Simulation summary

compound	symmetry	case	theory	calculated smallest valence-to-conduction band gap at the same k-point [eV]
Cd4S3Se	P3m1	-	HSE06	1.521
antimony oxybromide (SbOBr)	No. 129	+4.5% isotropic strain within the (001) plane	PBEsol	1.482
CdNaTlS2	No. 13	-	HSE06	2.299
Cd3HgSe2Te2	No. 160	-1% isotropic strain within the (10-10) plane	r2SCAN	0.190